formula & symmetry & method & result \\
\hline
ordered In$_{0.5}$Al$_{0.5}$F$_{3}$ & R$\bar{3}$ & r²SCAN & distance between the nearest aluminum and fluorine atoms 1.81 Å; distance between the nearest indium and fluorine atoms 2.08 Å \\
CaZnSiO$_{4}$·H$_{2}$O & Cc & r²SCAN & distance between the nearest hydrogen and oxygen atoms 0.99 Å; distance between the nearest silicon and oxygen atoms 1.62 Å; distance between the nearest zinc and oxygen atoms 1.94 Å; distance between the nearest calcium and oxygen atoms 2.30 Å \\